r2SCAN-D4/SMD//B3LYP-D4 gives the aqueous cleavage of the Si-H bond of Si(GeH3)(OH)2-H (a cluster model of SiGe) by water (3 further explicit waters, in pure water, associative path) (remark: this method missed its lab check) an overall free-energy barrier ΔG‡ (25 °C, largest climb from the reactants or any earlier minimum) of 74.2 kJ/mol and a log10 of the pseudo-first-order Eyring rate constant per bond in s⁻¹ at 25 °C in pure water of -0.2.

PBE0-D3(BJ)/SMD//B3LYP-D4 predicts that the Si(OH)-NH + F⁻ reaction (aq, Si–N cleavage, corner site of the Si₄(NH)₆ cage model of silicon nitride, other corners bearing H) (3 added explicit waters, c(etchant) = 1 mol/L, along the associative path) (remark: this method missed its lab check; ωB97M-V's Si-N barriers are far below those from measured etch rates) has an overall free-energy barrier ΔG‡ (25 °C, largest climb from the reactants or any earlier minimum) of 47.6 kJ/mol and a per-bond log10 TST rate (rate in s⁻¹) for 1 M etchant at T = 25 °C of 4.4.

PBE0-D3(BJ)/SMD//B3LYP-D4 predicts that the aqueous cleavage of the Si-N bond of Si(NH2)2(OH)-NHSiH3 (a cluster model of silicon nitride) by H3PO4 (3 further explicit waters, etchant at 1 mol/L, associative path) (remark: this method missed its lab check; probably overstates the barrier, as another protonated group would leave first; ωB97M-V's Si-N barriers are far below those from measured etch rates) has a Gibbs energy of activation at 25 °C taken as the largest increase from the reactants or any preceding minimum on or off the reaction path of 49.6 kJ/mol and a per-bond log10 TST rate (rate in s⁻¹) for 1 M etchant at T = 25 °C of 4.1.

ωB97M-V/SMD//B3LYP-D4 predicts that aqueous-phase silicon–nitrogen bond cleavage by HF with participation of H₃O⁺ in hydrogen-rich nitride or polysilazane modeled as the SiH₃–NHSiH₃ cluster (3 additional explicit water molecules, 1 M preassociated etchant, alternative associative pathway, not the lowest path found) (remark: this method missed its lab check; rough, as a constrained structure stands in for a saddle; ωB97M-V's Si-N barriers are far below those from measured etch rates) has an overall free-energy barrier ΔG‡ (25 °C, largest climb from the reactants or any earlier minimum) of 26.8 kJ/mol.

PBE0-D3(BJ)/SMD//B3LYP-D4 gives the reaction of H₃PO₄ with GaCl₂(H₂O)–AsH₂ (model compound for GaAs) that cleaves the Ga–As linkage in aqueous solution (1 M etchant, 3 more waters treated explicitly, bond from the metal to the incoming group forms first) (remark: this method missed its lab check; the metal has fewer neighbors than in many solids, so may react far more easily than its film; the metal may hold too few waters; ωB97M-V's barriers on metals are below measured ones) an overall free-energy barrier ΔG‡ (25 °C, largest climb from the reactants or any earlier minimum) of 52.9 kJ/mol and a per-bond log10 TST rate (rate in s⁻¹) for 1 M etchant at T = 25 °C of 3.5.

DLPNO-CCSD(T)/CBS//B3LYP-D4 plus ωB97M-V/SMD solvation gives H₃O⁺-promoted acid hydrolysis of the Si-F bond of the halogen-etched Si model cluster Si(SiH₃)₃-F in water (adduct-free direct pathway, 1 M etchant, 3 added explicit waters) (remark: this method missed its lab check; a structure keeps a stray imaginary mode; rough, as its top isn't a saddle; probably too high, as the hydronium must stay beside the bond) an overall free-energy barrier ΔG‡ (25 °C, largest climb from the reactants or any earlier minimum) of 97.5 kJ/mol and a per-bond log10 TST rate (rate in s⁻¹) for 1 M etchant at T = 25 °C of -4.3.

r2SCAN-D4/SMD//B3LYP-D4 gives the aqueous cleavage of the Si-Si bond of SiH2(OH)-SiH2BH3⁻ (a cluster model of boron-doped silicon) by F⁻ (3 added explicit waters, c(etchant) = 1 mol/L, along the associative path) (remark: this method missed its lab check; continuum solvation is poor at so high a charge) an overall free-energy barrier ΔG‡ (25 °C, largest climb from the reactants or any earlier minimum) of 115.2 kJ/mol and a per-bond log10 TST rate (rate in s⁻¹) for 1 M etchant at T = 25 °C of -7.4.

ωB97M-V/SMD//B3LYP-D4 predicts that Ti–O bond cleavage in the titanium silicate cluster model Ti(OH)₃–OSi(OH)₃ by aqueous H₂O₂ with the reagent's O–O bond left intact (1 M etchant, 3 more waters treated explicitly, bond from the metal to the incoming group forms first) (remark: this method missed its lab check; a lower path may exist; the metal has fewer neighbors than in many solids, so may react far more easily than its film; the metal may hold too few waters; ωB97M-V's barriers on metals are below measured ones; forms with a further bridge, which can be much lower, were left out) has an overall free-energy barrier ΔG‡ (25 °C, largest climb from the reactants or any earlier minimum) of 44.3 kJ/mol and a per-bond log10 TST rate (rate in s⁻¹) for 1 M etchant at T = 25 °C of 5.0.

r2SCAN-D4/SMD//B3LYP-D4 predicts that the aqueous cleavage of the Si-O bond of Si(OSiH3)2(CH3)-OSiH3 (a cluster model of a low-k organosilicate) by H2F3⁻ (3 further explicit waters, etchant at 1 mol/L, associative path) (remark: this method missed its lab check) has an overall free-energy barrier ΔG‡ (25 °C, largest climb from the reactants or any earlier minimum) of 59.1 kJ/mol and a per-bond log10 TST rate (rate in s⁻¹) for 1 M etchant at T = 25 °C of 2.4.

r2SCAN-D4/SMD//B3LYP-D4 gives the oxidation of the Si-Ge bond in the SiGe cluster model SiH(GeH₃)(OH)-GeH₃ by aqueous peracetic acid (explicit solvation by 3 extra waters, 1 molar etchant, oxidation in more than one elementary step) (remark: this method missed its lab check; ωB97M-V's barriers for Ge and SiGe are far above those from measured etch rates) an overall free-energy barrier ΔG‡ (25 °C, largest climb from the reactants or any earlier minimum) of 58.1 kJ/mol and a per-bond log10 TST rate (rate in s⁻¹) for 1 M etchant at T = 25 °C of 2.6.

ωB97M-V/C-PCM//B3LYP-D4 predicts that the aqueous oxidation of the Si-Si bond of Si(GeH3)2(OH)-SiH3 (a cluster model of SiGe) by HO2⁻ (3 further explicit waters, etchant at 1 mol/L, multistep oxidation) (remark: this method missed its lab check) has an overall free-energy barrier ΔG‡ (25 °C, largest climb from the reactants or any earlier minimum) of 39.8 kJ/mol and a per-bond log10 TST rate (rate in s⁻¹) for 1 M etchant at T = 25 °C of 5.8.

PBE0-D3(BJ)/SMD//B3LYP-D4 gives Ge–Ge bond rupture on H₂O attack in aqueous medium (germanium represented by the cluster Ge(GeH₃)(OH)₂–GeH₃) (+3 explicit H2O, pure H2O, direct, no adduct, not the lowest path found) (remark: this method missed its lab check; ωB97M-V's barriers for Ge and SiGe are far above those from measured etch rates) an overall free-energy barrier ΔG‡ (25 °C, largest climb from the reactants or any earlier minimum) of 132.2 kJ/mol.